Computed values

Formula & Case & Theory & Remark & Result \\
\hline
gas-phase CH$_{3}$OH activation by Ir(acac)(cod) leading to the oxidative addition product IrH(CH$_{3}$O)(acac)(cod) & acac: acetylacetonate, cod: 1,5-cyclooctadiene & ωB97X-D3(BJ) & a species has a lower, rearranged form & O-H distance (broken bond, in the product) 2.48 Å; O-H Mayer bond order (broken bond, in the product) 0.00; Ir-O distance (new bond in the product) 2.00 Å; Ir-O Mayer bond order (new bond in the product) 0.71; Ir-H distance (new bond in the product) 1.56 Å; Ir-H Mayer bond order (new bond in the product) 0.87 \\
abstraction reaction W(CH$_{3}$)$_{6}$ + OH → W(CH$_{2}$)(CH$_{3}$)$_{5}$ + H$_{2}$O in the gas phase & - & ωB97X-D3(BJ) & - & O-H distance (new bond in the second product) 0.96 Å; O-H Mayer bond order (new bond in the second product) 1.00; Hirshfeld charge on the O in the second product -0.33 e \\
gas-phase oxidative addition Ir(hfac)(CO) + H$_{2}$O -> IrH(hfac)(OH)(CO) (hfac = hexafluoroacetylacetonate) & hfac: hexafluoroacetylacetonate & ωB97X-D3(BJ) & - & O-H distance (broken bond, in the product) 2.87 Å; O-H Mayer bond order (broken bond, in the product) 0.03; Ir-O distance (new bond in the product) 1.93 Å; Ir-O Mayer bond order (new bond in the product) 0.97; Ir-H distance (new bond in the product) 1.53 Å; Ir-H Mayer bond order (new bond in the product) 0.96 \\